First-principles data

With r²SCAN, we obtain for Y2Ni4Al5 [Fmmm, #69] a permittivity at 633 nm (ε1) of 0.57 and a permittivity at 633 nm (ε2) of 17.
With r²SCAN, we obtain for Ca2Ni12P7 [P-6] a permittivity at 633 nm (ε1) of -2.5 and a permittivity at 633 nm (ε2) of 16.
Calculations on Au8Ga [I4/mmm, #139] with r²SCAN yield a permittivity at 633 nm (ε1) of -13 and a permittivity at 633 nm (ε2) of 5.6.
Calculations on La3Y [Cmmm, #65] with r²SCAN yield a permittivity at 633 nm (ε1) of -14 and a permittivity at 633 nm (ε2) of 22.